DFT results

rhombohedral LuCuCdZnTe₄ (R3m, no. 160) was studied in r2SCAN+rVV10, where its rigidity modulus equals 21 GPa and its Young's modulus E equals 56 GPa. Within r2SCAN's bands fitted to HSE06's (with spin-orbit coupling), hexagonal Ba₃AsN (P6₃/mmc, no. 194) (temperature: 600, bands: hse06, doping: 19) is found to have a bandgap of the input band structure (HSE06 with spin-orbit coupling, negative if the bands overlap) of 1.40 eV. Within r2SCAN+rVV10, the (011̄5) facet of rhombohedral InSnGeAs (R3m, no. 160) is found to have a specific surface energy of 1.0 J m⁻². Within r²SCAN, trigonal KHf₂Ni₂BiSb₂ (P3m1, no. 156) is found to have a net magnetic moment μ of 0.0 μB per atom. Hf₂TlC MAX phase was studied in r2SCAN with the coupling to phonons, where its electronic heat capacity coefficient γ_el (r2SCAN functional) equals 2.40 mJ/(mol K²). Within r2SCAN with the gap of HSE06, with independent particles, AgAlP2S6 (P2/c) is found to have a maximum principal long-wavelength index of refraction of 2.64 and a Wemple–DiDomenico oscillator energy of 6.1 eV. The (0 0 1) facet of tetragonal In₂AsSe (P4/mmm, no. 123) was studied in r²SCAN, where its specific surface energy equals 0.4 J m⁻². Within HSE, MgNbRuIn (F-43m) is found to have a calculated lowest direct bandgap of 1.51 eV. Within harmonic phonons in HSE06 (as a correction to r2SCAN's), AlAsO4 (Cmmm) is found to have a HSE06 frequency of the softest zone-centre optic mode (negative when imaginary) of 185 cm⁻¹, a HSE06 hybrid-functional frequency of the top Gamma-point mode excluding the LO shift of 873 cm⁻¹, a HSE06 frequency of the softest primitive-cell-doubling mode (negative values denote imaginary frequencies) of 150 cm⁻¹, a wavenumber of the largest imaginary mode at the HSE06 level (written as negative, 0 if absent) of 0 cm⁻¹, an upper limit of the phonon spectrum calculated with HSE06 of 943 cm⁻¹ and a ⟨ω_ph⟩ (HSE06) of 497 cm⁻¹. monoclinic YAlSi₂O₄N₂ (C2/c, no. 15) was studied in r²SCAN, where its net magnetic moment μ equals 0.0 μB per atom. Within r²SCAN, cubic Na₃P (Fm3̄m, no. 225) is found to have a net magnetic moment μ of 0.0 μB per atom. monoclinic Fe₃RuS₈ (P2/m, no. 10) was studied in r2SCAN+rVV10, where its formation enthalpy equals -0.6 eV atom⁻¹. The (3 3 1) facet of cubic Li₂CuBi (F4̄3m, no. 216) was studied in r²SCAN, where its specific surface energy equals 0.5 J m⁻². Within r²SCAN, monoclinic CaV₄O₁₁ (C2/m, no. 12) is found to have a rigidity modulus of 24 GPa and a Young's modulus E of 57 GPa. Within HSE, rhombohedral KNaRuOsO₆ (R3̄, no. 148) is found to have a frequency of the most intense IR-active phonon with the HSE06 hybrid functional of 464 cm⁻¹, a HSE06 integrated intensity of the strongest infrared band of 9005 km/mol per formula unit, a HSE06 total integrated infrared absorption intensity per unit volume of 83.40 km/mol per Å³, a HSE06 IR intensity ratio I_max/ΣI of 80 % and a frequency of the highest optical mode at Γ calculated with the HSE06 hybrid functional, neglecting LO–TO splitting of 672 cm⁻¹. orthorhombic BeSiN₂ (Pmc2₁, no. 26) was studied in r²SCAN, where its formation enthalpy equals -1.4 eV atom⁻¹.